Formula & Space group & Method & Remark & Mixing energy relative to Co$_{5}$Pt$_{3}$ and Co$_{5}$Ni$_{3}$ in the Cmmm structure [meV per atom] \\
\hline
Co10Ni5Pt & Immm & N12 & doubtful: it includes the strain energy of another functional's geometry & -0.750 \\